Computed values

With DFT-HSE06, we obtain for Ba3CaLa2Cu6O13 in Cm a theoretical lowest direct bandgap of 2.20 eV.

Calculations on RbNpBr6 in C2/m with DFT-HSE06 yield a theoretical lowest direct bandgap of 1.58 eV.